Simulation summary

r2SCAN+rVV10 gives RbSnBrF2 (P21/m) a heat of formation of -2.23 eV/atom.
r2SCAN+D4 gives nitronium nitrate (N2O5) a heat of formation of -0.15 eV/atom. As measured, it has a formation enthalpy of -42 kJ/mol (solid, 298 K).